{"compound": "In2O3 in the Ia-3 structure with 3.12% substitution of In by Ta (9.5×10²⁰ cm⁻³)", "system": "neutral impurity under periodic boundary conditions, site surrounded by 6 O, site-symmetry group 2, cell held at the undoped r2SCAN lattice, without spin-orbit coupling", "method": "LAK on r²SCAN geometries", "remark": "not checked against measurements; another form is close in energy, and other methods may prefer it", "mean energy of the second-lowest Ta d level in the conduction band (above the valence band edge) [eV]": 5.12, "bottom of the second-lowest Ta d level in the conduction band (above the valence band edge) [eV]": 4.92, "top of the second-lowest Ta d level in the conduction band (above the valence band edge) [eV]": 5.39, "filling of the second-lowest Ta d level in the conduction band [%]": 0.0, "share on Ta of the second-lowest Ta d level in the conduction band [%]": 43}
{"compound": "Ta-doped InGaZnO4 (R3m, 6.25% of Ga sites, 7.7×10²⁰ cm⁻³)", "system": "Ga and Zn ordered into separate layers, periodic impurities in the neutral charge state, lattice vectors from r2SCAN before doping, SOC off", "method": "r2SCAN", "remark": "not checked against measurements", "mean energy of the second-lowest Ta d level in the conduction band (above the valence band edge) [eV]": 4.41, "bottom of the second-lowest Ta d level in the conduction band (above the valence band edge) [eV]": 4.35, "top of the second-lowest Ta d level in the conduction band (above the valence band edge) [eV]": 4.46, "filling of the second-lowest Ta d level in the conduction band [%]": 0.0, "share on Ta of the second-lowest Ta d level in the conduction band [%]": 50}